{"formula": "bare α-quartz SiO₂(0001) closed by siloxane bridges", "case": "etch step (*O)3SiF + HF(g) → (*O)2SiF2 + *OH (HF breaking the Si-O back bond; once the site has reacted with 1 HF), 1.44 nm² surface cell", "xc": "rev-vdW-DF2//r²SCAN+rVV10", "remark": "not checked against measurements", "reactant adsorption energy (negative if bound) [eV]": -0.29, "energy change on forming the product from the separated reactants [eV]": 0.18, "ΔEr for the best of the sites examined (separated reactants to product) [eV]": -0.34}
{"formula": "Si(100) p(2×2) with buckled dimers and no adsorbates", "case": "reaction AlEt3 → AlEt2* + Et* (dissociative adsorption), 1.18 nm² supercell", "xc": "rev-vdW-DF2//r²SCAN+rVV10", "remark": "not checked against measurements", "reactant adsorption energy (negative if bound) [eV]": -1.40, "E(product) − E(separated reactants) [eV]": -2.81, "ΔEr (separated reactants → product) at the best site found [eV]": -3.11}
{"formula": "hydroxylated α-phase Al₂O₃(0001) at 5.1 terminal plus 5.1 bridging OH per nm²", "case": "reaction O-H* + Si2Cl6 → O-Si(SiCl3)Cl2* + HCl (first ligand exchange; SiCl3 = trichlorosilyl), 1.37 nm² supercell", "xc": "r²SCAN+rVV10", "remark": "not checked against measurements", "reactant adsorption energy (negative if bound) [eV]": -0.59, "energy of the separated products relative to the separated reactants [eV]": -0.81, "reaction energy from separated reactants to separated products at the most favorable site found [eV]": -0.90, "net energy change for adsorption plus surface reaction, starting from separated reactants and excluding product desorption [eV]": -1.11, "ΔE_des (gaseous product) [eV]": 0.30}
{"formula": "hydroxylated TiO₂ (anatase) (001), 4.7 terminal OH/nm^2", "case": "reaction O-Ti(OtBu)3* + H2O → O-Ti(OH)(OtBu)2* + tBuOH (co-reactant's ligand exchange; following O-H* + Ti(OtBu)4 → O-Ti(OtBu)3* + tBuOH; the grafted Ti is bonded to one O and one OH of the surface), 1.28 nm² surface cell", "xc": "r²SCAN+rVV10", "remark": "not checked against measurements", "adsorption energy before reaction (negative if bound) [eV]": -0.66, "overall reaction energy, from separated reactants to separated products [eV]": 0.52, "reaction energy at the most stable site found, from separated reactants to separated products [eV]": -0.06, "E_rxn with the gaseous product still adsorbed, relative to the separated reactants [eV]": -0.25, "energy required to desorb the gaseous product [eV]": 0.77}
{"formula": "Cl-covered Ge(110)", "case": "reaction AsH3(g) + Cl* → AsH2* + HCl(g) (exchange with a surface group; the two bonds swap partners) at a surface Ge atom, 1.36 nm² cell", "xc": "RPBE//r²SCAN+rVV10", "remark": "not checked against measurements; includes the strain of a crowded layer", "adsorption energy before reaction (negative if bound) [eV]": 0.06, "overall reaction energy, from separated reactants to separated products [eV]": -0.01, "E_rxn with the gaseous product still adsorbed, relative to the separated reactants [eV]": 0.01, "energy required to desorb the gaseous product [eV]": -0.03}
{"formula": "bare amorphous HfO2", "case": "etch step COF2(g) → COF (on 1 Hf and 1 O) + F (on 2 Hf), with the surface's O-Hf formed, and Hf-O and O-Hf parted (COF2 breaking its C-F bond), 1.19 nm² cell", "xc": "RPBE//r²SCAN+rVV10", "remark": "not checked against measurements; one patch of a glass that a learned potential made", "adsorption energy before reaction (negative if bound) [eV]": -0.08, "energy of the product relative to the separated reactants [eV]": -1.87}
{"formula": "Si₀.₅Ge₀.₅(100)-(2×1):H (one H per dimer atom)", "case": "etch step (*Ge)2(*SiH)Ge• + CF4(g) → (*Ge)2(*SiH)GeF + CF3(g) (the dangling bond taking F from CF4), 1.22 nm² surface cell", "xc": "r²SCAN+rVV10", "remark": "not checked against measurements; one random arrangement of the alloy", "reactant adsorption energy (negative if bound) [eV]": -0.19, "energy of the separated products relative to the separated reactants [eV]": 0.66, "energy of reaction from infinitely separated reactants to surface-bound products prior to desorption [eV]": 0.42, "E_des of the gaseous product [eV]": 0.24}
{"formula": "InAs(110) surface without adsorbates", "case": "reaction MeOH → OMe* + H* (dissociative adsorption), 1.57 nm² surface cell", "xc": "ωB97M-V//r²SCAN+rVV10", "remark": "not checked against measurements", "adsorption energy before reaction (negative if bound) [eV]": -0.92, "E(product) − E(separated reactants) [eV]": 0.22, "energy of reaction from isolated reactants to product, at the best site identified [eV]": -0.15}
{"formula": "hydroxylated m-ZrO₂(001) (7.5 bridging OH nm⁻²)", "case": "reaction O-AlMeCl* + H2O → O-AlCl(OH)* + CH4 (co-reactant's ligand exchange; following O-H* + AlMe2Cl → O-AlMeCl* + CH4; the grafted Al is bonded to two O and one OH of the surface), 1.07 nm² supercell", "xc": "r²SCAN+rVV10", "remark": "not checked against measurements", "reactant adsorption energy (negative if bound) [eV]": -1.06, "energy of the separated products relative to the separated reactants [eV]": -1.62, "reaction energy from separated reactants to separated products at the most favorable site found [eV]": -1.99, "net energy change for adsorption plus surface reaction, starting from separated reactants and excluding product desorption [eV]": -1.89, "ΔE_des (gaseous product) [eV]": 0.27}
{"formula": "diamond(100)-(2×1), with one F on each dimer atom", "case": "etch step (*C)2(*CF)CF + HF(g) → (*C)2CF2 + *CHF (HF breaking the C-C dimer bond), 1.01 nm² surface cell", "xc": "r²SCAN+rVV10", "remark": "not checked against measurements", "reactant adsorption energy (negative if bound) [eV]": -0.12, "energy change on forming the product from the separated reactants [eV]": 5.40}
{"formula": "otherwise H-covered Ge(001)-2×1", "case": "reaction AsH3(g) → AsH2* + H* (dissociative adsorption; AsH2 goes to the Ge atom and H to the Sn atom) at the two atoms of one dimer (bare Ge and bare Sn), 2.56 nm² cell", "xc": "r²SCAN+rVV10", "remark": "not checked against measurements", "adsorption energy before reaction (negative if bound) [eV]": -0.79, "E(product) − E(separated reactants) [eV]": -1.54}
{"formula": "HfF4(100)", "case": "ligand transfer F* + GaCl3 → Cl* + GaFCl2, which hands Cl to a top Hf atom (originally bonded to 6 F), 1.52 nm² cell", "xc": "r²SCAN+rVV10", "remark": "not checked against measurements", "adsorption energy before reaction (negative if bound) [eV]": -1.37, "net reaction energy including product desorption, relative to the separated reactants [eV]": 0.59, "energy change from the separated reactants to the products as adsorbed, desorption not included [eV]": -1.01, "E_des(product) [eV]": 1.59}
{"formula": "β-Si₃N₄(0001) slab with 6.0 NH₂ and 6.0 NH surface sites per nm²", "case": "reaction N-H* + SiH3(NEt2) → N-SiH3* + HNEt2 (first ligand exchange), 1.50 nm² supercell", "xc": "rev-vdW-DF2//r²SCAN+rVV10", "remark": "not checked against measurements", "reactant adsorption energy (negative if bound) [eV]": -0.48, "energy of the separated products relative to the separated reactants [eV]": -0.36, "net energy change for adsorption plus surface reaction, starting from separated reactants and excluding product desorption [eV]": -0.60, "ΔE_des (gaseous product) [eV]": 0.24}
{"formula": "clean Ge(001)-(2×1)", "case": "reaction Si2H6(g) → Si2H5* + H* (dissociative adsorption; Si2H5 goes to the Ge atom and H to the B atom) at the two atoms of one dimer (bare Ge and bare B), 2.56 nm² surface cell", "xc": "HSE06-D3(BJ)//r²SCAN+rVV10", "remark": "not checked against measurements", "adsorption energy before reaction (negative if bound) [eV]": -0.74, "energy of reaction from isolated reactants to product, at the best site identified [eV]": -2.13}
{"formula": "AlN(101̄0) surface without adsorbates", "case": "reaction N2H4 → NHNH2* + H* (dissociative adsorption), 0.93 nm² surface cell", "xc": "RPBE//r²SCAN+rVV10", "remark": "not checked against measurements", "adsorption energy before reaction (negative if bound) [eV]": -1.77, "E(product) − E(separated reactants) [eV]": -2.41, "energy of reaction from isolated reactants to product, at the best site identified [eV]": -2.76}
{"formula": "β-ZrF₄(100) carrying one extra ZrF₄ formula unit", "case": "ligand transfer F* + Sn(acac)2 → acac* + SnF(acac), which hands acac to the added Zr atom (originally bonded to 6 F), 1.54 nm² surface cell", "xc": "r²SCAN+rVV10", "remark": "not checked against measurements; crowded by its periodic images", "adsorption energy before reaction (negative if bound) [eV]": -1.81}
{"formula": "bixbyite In₂O₃(111) ALD starting surface with 3.4 bridging hydroxyls (OH) per nm²", "case": "reaction O-H* + Ga(NMe2)3 → O-Ga(NMe2)2* + HNMe2 (first ligand exchange), 1.78 nm² surface cell", "xc": "HSE06-D3(BJ)//r²SCAN+rVV10", "remark": "not checked against measurements; a more strongly bound state lies off this path", "adsorption energy before reaction (negative if bound) [eV]": -2.86}
{"formula": "clean GaAs(001)-c(4×4)β", "case": "reaction AsH2C(CH3)3(g) → AsHC(CH3)3* + H* (dissociative adsorption) at the two atoms of one dimer (bare As and bare As), the dimer is the middle one of its block, 1.28 nm² cell", "xc": "rev-vdW-DF2//r²SCAN+rVV10", "remark": "not checked against measurements", "adsorption energy before reaction (negative if bound) [eV]": -0.46, "energy of reaction from isolated reactants to product, at the best site identified [eV]": -0.54}
{"formula": "GaN(0001) with 0.75 ML Cl (relative to top-layer Ga)", "case": "ligand transfer Cl* + Al(CH3)3 → CH3* + AlCl(CH3)2, which hands CH3 to a top Ga atom (originally bonded to 3 N and 2 Cl), 1.05 nm² surface cell", "xc": "rev-vdW-DF2//r²SCAN+rVV10", "remark": "not checked against measurements; the polar slab has an unscreened field", "adsorption energy before reaction (negative if bound) [eV]": -0.38, "energy change from the separated reactants to the products as adsorbed, desorption not included [eV]": -0.79}
{"formula": "sixfold-coordinated site on the α-AlF₃ (011̄2) surface", "case": "ligand transfer F* + Zn(C2H5)2 → C2H5* + ZnF(C2H5), which hands C2H5 to a top Al atom (originally bonded to 6 F), 1.92 nm² surface cell", "xc": "ωB97M-V//r²SCAN+rVV10", "remark": "not checked against measurements", "adsorption energy before reaction (negative if bound) [eV]": -1.22, "net reaction energy including product desorption, relative to the separated reactants [eV]": 0.83}
{"formula": "adsorbate-free GaSb(110)", "case": "reaction H2Se(g) → SeH* + H* (dissociative adsorption; SeH goes to the Ga atom and H to the Sb atom) at two bonded surface atoms (bare Ga and bare Sb), 1.58 nm² surface cell", "xc": "RPBE//r²SCAN+rVV10", "remark": "not checked against measurements", "adsorption energy before reaction (negative if bound) [eV]": -0.22, "E(product) − E(separated reactants) [eV]": -0.36}
{"formula": "H-covered Si(111)", "case": "reaction Cl(g) + H* → HCl(g) (abstraction by a radical) at a surface Si atom, 1.15 nm² cell", "xc": "HSE06-D3(BJ)//r²SCAN+rVV10 with a CCSD(T) cluster correction", "remark": "not checked against measurements; other bonds change too; the surface has already gained unpaired spins", "reactant adsorption energy (negative if bound) [eV]": -1.33}
{"formula": "5-fold site on the ScF₃(100) surface", "case": "ligand transfer F* + TiCl4 → Cl* + TiFCl3, which hands Cl to a top Sc atom (originally bonded to 5 F), 1.62 nm² surface cell", "xc": "ωB97M-V//r²SCAN+rVV10", "remark": "not checked against measurements", "adsorption energy before reaction (negative if bound) [eV]": -1.78, "net reaction energy including product desorption, relative to the separated reactants [eV]": -0.25, "energy change from the separated reactants to the products as adsorbed, desorption not included [eV]": -1.01, "E_des(product) [eV]": 0.75}
{"formula": "(110) face of In₀.₅Ga₀.₅As with no preadsorbed species", "case": "etch step HF(g) → F (on 1 Ga) + H (on 1 As) (HF splitting its H-F bond, starting over Ga and As), 1.46 nm² surface cell", "xc": "rev-vdW-DF2//r²SCAN+rVV10", "remark": "not checked against measurements; the alloy is an ordered stand-in", "reactant adsorption energy (negative if bound) [eV]": -0.49, "energy change on forming the product from the separated reactants [eV]": -0.61, "lowest-energy-product ΔE for the same dissociation, from separated reactants, bonding may differ from the equation [eV]": -0.79}